Simulation summary

crystal, system, method, mean lattice thermal conductivity at 300 K [W/(m K)], lattice thermal conductivity across the c axis at 300 K [W/(m K)], lattice thermal conductivity along the c axis at 300 K [W/(m K)], mean lattice thermal conductivity at 300 K with a single isotope of each element [W/(m K)], experiment
calcite calcium carbonate, "biaxial ε∥ = +2.25%, (10-10) plane", PET-MAD-S 1.6 (machine-learned potential), 3.414, 3.346, 3.551, 3.437, "unstrained CaCO3 (calcite, R-3c): thermal conductivity 3.6 W/(m K) (298 K, average of literature measurements, mostly 20-35 C), thermal conductivity 4.51 W/(m K) (single crystal, in the basal plane, 273 K), thermal conductivity 5.5 W/(m K) (along c, 273 K)"